{"formula": "clean (110) surface of tungsten", "case": "reaction Hf(NMe2)4 → C8H23HfN4* + H* (by C-H scission; Hf(NMe2)4 = tetrakis(dimethylamido)hafnium) at a full inhibitor layer of hexafluoroacetylacetone (enol) (bound by Hhfac → C5HO2F6* + ½ H2; 2.0 per nm²), 1.48 nm² cell, gas at 10 Pa", "xc": "transition-state theory on optB88-vdW//r2SCAN+rVV10", "remark": "not checked against measurements; the inhibitors move aside, over an unknown barrier; with estimated vibrations", "activation energy for reaction out of the adsorbed state from the Arrhenius equation at 250 °C [eV]": 0.33, "log10(k/s⁻¹) from the adsorbed state at 250 °C": 5.3, "log10 γ (γ = reaction probability per collision) at 250 °C": -3.4}
{"formula": "amorphous Ta2O5 with 4.7 OH per nm²", "case": "reaction [C4H9O3P]H* + MoCl5 → [C4H9O3P]MoCl4* + HCl at a full inhibitor layer of butylphosphonic acid (bound by BuPO3H2 + OH* → PC4H10O3* + H2O; 4.7 per nm²), 1.27 nm² cell, gas at 10 Pa", "xc": "transition-state theory on rev-vdW-DF2//r2SCAN+rVV10", "remark": "not checked against measurements; an unconfirmed saddle; one patch of a glass that a learned potential made; the slab has a lower form; with estimated vibrations", "activation energy for reaction out of the adsorbed state from the Arrhenius equation at 400 °C [eV]": 2.41, "log10(k/s⁻¹) from the adsorbed state at 400 °C": -5.2, "log10 γ (γ = reaction probability per collision) at 400 °C": -18.8}
{"formula": "a-HfO2 with a surface OH coverage of 6.7 per nm²", "case": "reaction [C5H7O2]* + Hf(OtBu)4 → OtBu* + [C5H7O2]Hf(OtBu)3* (Hf(OtBu)4 = tetrakis(tert-butoxo)hafnium) at a full inhibitor layer of acetylacetone (enol) (bound by Hacac + OH* → C5H7O2* + H2O; 3.3 per nm²), 1.19 nm² cell, gas at 10 Pa", "xc": "transition-state theory on r2SCAN+rVV10", "remark": "not checked against measurements; a higher saddle may lie on the way; an unconfirmed saddle; crowded by its periodic images; one patch of a glass that a learned potential made; with estimated vibrations", "activation energy for reaction out of the adsorbed state from the Arrhenius equation at 250 °C [eV]": 3.37, "log10 of the pre-exponential factor for the reaction from the adsorbed state in s⁻¹ at 250 °C": 8.8, "log10(k/s⁻¹) from the adsorbed state at 250 °C": -23.7}
{"formula": "SiO2 (amorphous, 4.1 surface F per nm²)", "case": "reaction F* + BuSH → SBu* + HF (BuSH = butanethiol), 1.45 nm² cell, gas at 10 Pa", "xc": "transition-state theory on ωB97M-V//r2SCAN+rVV10", "remark": "r2SCAN+rVV10 missed its lab check on sticking probabilities; one patch of a glass that a learned potential made; the slab has a lower form; with estimated vibrations", "activation energy for reaction out of the adsorbed state from the Arrhenius equation at 250 °C [eV]": 1.96, "log10(k/s⁻¹) from the adsorbed state at 250 °C": -6.5, "log10(k_rev/s⁻¹) at 250 °C": 3.1, "log10 γ (γ = reaction probability per collision) at 250 °C": -17.7}
{"formula": "amorphous Si3N4 with 4.3 F and 4.3 NH per nm²", "case": "reaction N-H* + HfCp(NMe2)3 → N-Hf(C5H5)(NMe2)2* + HNMe2 (HfCp(NMe2)3 = (cyclopentadienyl)tris(dimethylamido)hafnium), 1.16 nm² cell, gas at 10 Pa", "xc": "transition-state theory on optB88-vdW//r2SCAN+rVV10", "remark": "r2SCAN+rVV10 missed its lab check on sticking probabilities; crowded by its periodic images; its edge-sharing tetrahedra may be unusually reactive; one patch of a glass that a learned potential made; other bonds change too; the adsorbed molecule has a nearly broken bond; the slab has a lower form", "activation energy for reaction out of the adsorbed state from the Arrhenius equation at 250 °C [eV]": 0.61, "log10(k/s⁻¹) from the adsorbed state at 250 °C": 6.7}
{"formula": "clean (0001) surface of ruthenium", "case": "reaction Hf(NMe2)4 → C8H23HfN4* + H* (by C-H scission; Hf(NMe2)4 = tetrakis(dimethylamido)hafnium) at a full inhibitor layer of C6H6 (bound by C6H6 → C6H6*; 2.5 per nm²), 1.57 nm² cell, gas at 10 Pa", "xc": "transition-state theory on rev-vdW-DF2//r2SCAN+rVV10", "remark": "not checked against measurements; includes a rearrangement of the surface; the inhibitors move aside, over an unknown barrier; with estimated vibrations", "activation energy for reaction out of the adsorbed state from the Arrhenius equation at 250 °C [eV]": 1.56, "log10(k/s⁻¹) from the adsorbed state at 250 °C": -6.4, "log10(k_rev/s⁻¹) at 250 °C": 4.3, "log10 γ (γ = reaction probability per collision) at 250 °C": -19.9}
{"formula": "a-InGaZnO4 with a surface OH coverage of 6.9 per nm²", "case": "reaction O-H* + Hf(NMe2)4 → O-Hf(NMe2)3* + HNMe2 (Hf(NMe2)4 = tetrakis(dimethylamido)hafnium) at a full inhibitor layer of aniline (bound by aniline + OH* → C6H6N* + H2O; 4.3 per nm²), less one molecule per cell,, 1.16 nm² cell, gas at 10 Pa", "xc": "transition-state theory on rev-vdW-DF2//r2SCAN+rVV10", "remark": "not checked against measurements; one patch of a glass that a learned potential made; the slab has a lower form; with estimated vibrations", "activation energy for reaction out of the adsorbed state from the Arrhenius equation at 250 °C [eV]": 0.97, "log10(k/s⁻¹) from the adsorbed state at 250 °C": -0.4, "log10(k_rev/s⁻¹) at 250 °C": 7.5, "log10 γ (γ = reaction probability per collision) at 250 °C": -12.9}
{"formula": "a-Al2O3 with a surface OH coverage of 7.2 per nm²", "case": "reaction O-H* + AlMe3 → O-AlMe2* + CH4 (AlMe3 = trimethylaluminium), 1.11 nm² cell, gas at 10 Pa", "xc": "transition-state theory on rev-vdW-DF2//r2SCAN+rVV10", "remark": "this method missed its lab check on sticking probabilities; a lower path may exist; includes a surface proton's move; one patch of a glass that a learned potential made; the slab has a lower form", "activation energy for reaction out of the adsorbed state from the Arrhenius equation at 250 °C [eV]": 0.17, "log10(k/s⁻¹) from the adsorbed state at 250 °C": 11.1}
{"formula": "a-TiO2 with a surface OH coverage of 4.1 per nm²", "case": "reaction C2H5O* + H2O → EtOH + OH* at a full inhibitor layer of ethanol (bound by EtOH + OH* → C2H5O* + H2O; 4.1 per nm²), 1.46 nm² cell, gas at 10 Pa", "xc": "transition-state theory on ωB97M-V//r2SCAN+rVV10", "remark": "r2SCAN+rVV10 missed its lab check on layers' densities and losses; one patch of a glass that a learned potential made", "activation energy for reaction out of the adsorbed state from the Arrhenius equation at 250 °C [eV]": 0.80, "log10(k/s⁻¹) from the adsorbed state at 250 °C": 5.1, "log10(k_rev/s⁻¹) at 250 °C": 9.4, "Arrhenius-form activation energy for release of the gaseous product from the surface at 250 °C [eV]": 0.65, "log10 of the rate coefficient for desorption of the gaseous product in s⁻¹ at 250 °C": 11.4, "log10 γ (γ = reaction probability per collision) at 250 °C": -4.5}
{"formula": "bare Mo(110)", "case": "reaction Mo(PhEt)2 → C16H19Mo* + H* (by C-H scission; Mo(PhEt)2 = bis(ethylbenzene)molybdenum) at a full inhibitor layer of ethanol (bound by EtOH → C2H5O* + ½ H2; 5.9 per nm²), less one molecule per cell,, 1.54 nm² cell, gas at 10 Pa", "xc": "transition-state theory on rev-vdW-DF2//r2SCAN+rVV10", "remark": "not checked against measurements; an unconfirmed saddle; the inhibitors move aside, over an unknown barrier; the reference layer relaxed to a lower form; with estimated vibrations", "activation energy for reaction out of the adsorbed state from the Arrhenius equation at 250 °C [eV]": 0.79, "log10(k/s⁻¹) from the adsorbed state at 250 °C": 4.9, "log10(k_rev/s⁻¹) at 250 °C": 2.5, "log10 γ (γ = reaction probability per collision) at 250 °C": -8.6}
{"formula": "amorphous RuO2 film on Ru(0001) bearing 3.8 OH/nm² (model of the native oxide on Ru)", "case": "reaction [C6H6N]* + Ru(tmm)(CO)3 → [C6H6N]Ru(tmm)(CO)2* + CO (Ru(tmm)(CO)3 = tricarbonyl(trimethylenemethane)ruthenium) at a full inhibitor layer of aniline (bound by aniline + OH* → C6H6N* + H2O; 3.8 per nm²), 1.57 nm² cell, gas at 10 Pa", "xc": "transition-state theory on rev-vdW-DF2//r2SCAN+rVV10", "remark": "not checked against measurements; from a constrained structure, not a true saddle; its electronic state is in doubt; one patch of a glass that a learned potential made; with estimated vibrations", "activation energy for reaction out of the adsorbed state from the Arrhenius equation at 250 °C [eV]": 3.63, "log10(k/s⁻¹) from the adsorbed state at 250 °C": -22.6, "log10 γ (γ = reaction probability per collision) at 250 °C": -37.4}
{"formula": "hydroxylated monoclinic ZrO2(-111) facet bearing 4.5 bridging OH groups per square nanometer", "case": "reaction C4H12NOSi* + H2 → C4H13NOSi + H* at a full inhibitor layer of bis(dimethylamino)dimethylsilane (bound by SiMe2(NMe2)2 + H* → SiC4H12N* + C2H7N; 2.3 per nm²), 1.33 nm² cell, gas at 10 Pa", "xc": "transition-state theory on ωB97M-V//r2SCAN+rVV10", "remark": "r2SCAN+rVV10 missed its lab check on layers' densities and losses; a higher saddle may lie on the way; with estimated vibrations", "activation energy for reaction out of the adsorbed state from the Arrhenius equation at 250 °C [eV]": 1.92, "log10(k/s⁻¹) from the adsorbed state at 250 °C": -7.0, "log10(k_rev/s⁻¹) at 250 °C": 11.8, "log10 γ (γ = reaction probability per collision) at 250 °C": -23.3}